Computed values

Compound & Case & Theory & Remark & Result \\
\hline
polar orthorhombic (Pca21) Hf0.5Zr0.5O2 with Ti on 6.25% of the cation sites & clamped to the polar phase's (111) plane at +2% biaxial strain, in its own lowest orientation, one quasi-random Hf15Zr15Ti2O64 cell & r²SCAN+rVV10 & - & average volume per cation 34.03 Å3; half the trace of the in-plane stress tensor (tensile positive) 5.6 GPa \\
α-cristobalite SiO₂(101) surface with 4.9 single silanol groups per nm² & Zr atom (in C9H17N2Zr; bonded to 2 N and 5 C, and to O of the surface) of the adsorbed product of the step O-H* + ZrCp(NMe2)3 → O-Zr(C5H5)(NMe2)2* + HNMe2, surface coverage 0.61 nm⁻² & HSE06 ΔSCF on r²SCAN+rVV10 geometries & its lab check passed, but had no case like this; its calibration, in a metal, may not carry over; the product may have lower forms; less sure for a transition metal in a compound & Zr 3d5/2 core-electron binding energy (CEBE) from the adsorbate-free substrate's vacuum level on a scale anchored to one measured line 186.36 eV \\
a free-standing (101) film of 3 cation layers cut from rutile (P42/mnm) GeO2 & bare & r²SCAN+rVV10 & not checked against measurements; it may have no barrier to the lower form; only metastable & cation sublattice layer spacing L1–L2 (L1 at the surface, both faces averaged) 2.429 Å \\
Hf₀.₅Zr₀.₅O₂:Sc (Pca2₁, 6.25% cation-site substitution, 1.56% of O sites vacant for charge balance) & (001) film, +3% biaxial strain, one Hf₁₅Zr₁₅Sc₂O₆₃ SQS & r²SCAN+rVV10 & - & effective coordination number around Sc 5.8; average bond length of Sc 2.145 Å; effective coordination number around Hf 6.5; average bond length of Hf 2.143 Å; effective coordination number around Zr 6.4; average bond length of Zr 2.153 Å \\